DFT results

r2SCAN predicts that CaHgO₂ (space group R-3m) has a m*_DOS,e of 0.76 m0, an electron effective mass in the lightest direction of 0.33 m0, a maximum directional electron effective mass of 1.14 m0, a vertical energy gap from the conduction band edge to the next band up of 3.90 eV, a hole density-of-states effective mass of 2.80 m0 and a hole effective mass in the lightest direction of 0.91 m0.